Calculated properties

## Y/Rh(110) (single adatom)
r2SCAN+rVV10 results
remark: this method missed its lab check on barriers; the slab's magnetism may be an artefact
activation energy for adatom hopping along the easiest direction: 0.063 eV
hopping diffusion barrier E_hop along the next-easiest direction after the easiest: 1.191 eV
activation energy for adatom exchange with a surface atom: 0.498 eV

## a single Cl adatom on Pd(111)
RPBE results
remark: the same calculation in r2SCAN+rVV10 missed its lab check on barriers; the slab's magnetism may be an artefact
activation energy for adatom hopping along the easiest direction: 0.133 eV

## single Co adatom on the Cu(100) surface whose outermost layer is one-quarter Ge
DFT-PBEsol results
remark: not checked against measurements; the adatom is metastable, as it's lower once it enters or rearranges the surface; the added element's arrangement is assumed
activation energy for adatom hopping along the easiest direction: 0.946 eV
activation energy for adatom exchange with a surface atom: 0.206 eV

## individual magnesium atom adsorbed on TiN(111) with a full oxygen adlayer continuing the nitrogen sublattice
r2SCAN+rVV10 results
remark: this method missed its lab check on barriers; an idealized termination
activation energy for adatom hopping along the easiest direction: 0.684 eV

## isolated Bi adatom on a 1T-PtSe2 monolayer
rev-vdW-DF2 results
remark: the same calculation in r2SCAN+rVV10 missed its lab check on barriers; assumes that the spin changes freely along the path
activation energy for adatom hopping along the easiest direction: 0.120 eV

## Pt/Ta(100) (single adatom)
r2SCAN+rVV10 results
remark: this method missed its lab check on barriers
activation energy for adatom hopping along the easiest direction: 1.455 eV
activation energy for adatom exchange with a surface atom: 2.015 eV

## a single Ga adatom on bare RuAl(110)
RPBE results
remark: the same calculation in r2SCAN+rVV10 missed its lab check on barriers
activation energy for adatom hopping along the easiest direction: 0.437 eV
hopping diffusion barrier E_hop along the next-easiest direction after the easiest: 0.747 eV

## a single In adatom on Ru(10-10)
r2SCAN+rVV10 results
remark: this method missed its lab check on barriers; the program warned about an electronic state; the slab's magnetism may be an artefact
activation energy for adatom hopping along the easiest direction: 0.204 eV

## N/Ir(110) (single adatom)
RPBE results
remark: the same calculation in r2SCAN+rVV10 missed its lab check on barriers
activation energy for adatom hopping along the easiest direction: 0.962 eV
hopping diffusion barrier E_hop along the next-easiest direction after the easiest: 1.334 eV

## Pd/Zr(0001) (single adatom)
DFT-PBEsol results
remark: the same calculation in r2SCAN+rVV10 missed its lab check on barriers
activation energy for adatom hopping along the easiest direction: 0.271 eV

## B_1 on clean MgO(100)
DFT-PBEsol results
remark: the same calculation in r2SCAN+rVV10 missed its lab check on barriers
activation energy for adatom hopping along the easiest direction: 1.219 eV

## Sb/W(110) (single adatom)
r2SCAN+rVV10 results
remark: this method missed its lab check on barriers
activation energy for adatom hopping along the easiest direction: 0.683 eV

## Ag/Nb(100) (single adatom)
r2SCAN+rVV10 results
remark: this method missed its lab check on barriers
activation energy for adatom hopping along the easiest direction: 0.532 eV

## a single Mg adatom on Si(111), with one H on each top Si atom
r2SCAN+rVV10 results
remark: this method missed its lab check on barriers
activation energy for adatom hopping along the easiest direction: 0.009 eV

## single W adatom on the Mo(110) surface whose outermost layer is one-quarter Au
r2SCAN+rVV10 results
remark: not checked against measurements; the adatom is metastable, as it's lower once it enters or rearranges the surface; the added element's arrangement is assumed
activation energy for adatom hopping along the easiest direction: 1.493 eV
activation energy for adatom exchange with a surface atom: 0.920 eV

## single Ir adatom on Ni(111) with both in-plane lattice constants reduced by 1.5%
RPBE results
remark: not checked against measurements
activation energy for adatom hopping along the easiest direction: 0.034 eV